| Compound | Space group | Functional | Result |
|---|---|---|---|
| Hg2SiSe3S | P1 | r²SCAN | conduction-band effective mass 0.17 m0 |
| Na3TeF | Pm-3m | PET-OMAD-S+D3(BJ) (machine-learned potential) | volume per atom 19 Å³ per atom |